First-principles data

formula & space group & case & functional & result & measured \\
\hline
MgSn4Te5 & R-3m & (11-20) surface plane, thickness t = 8.8 Å & revTPSS & calculated smallest direct gap 1.109 eV & - \\
ditantalum silicide & I4/mcm & - & DFT (r2SCAN) & lattice constant a 6.168 Å; lattice constant c 5.050 Å & a = 6.157 Å (tetragonal) \\